Calculated properties

With r2SCAN, we obtain for Zr6FeGaSn (P-6) an energy of mixing from Zr6FeGa2 and Zr6FeSn2 in the P-62m structure of -0.479 meV/atom.